{"compound": "orthorhombic Ba-Au-Ga compound Ba2Au3Ga", "space_group": "Pmm2", "method": "DFT-HSE06", "bulk modulus B_0 [GPa]": 44}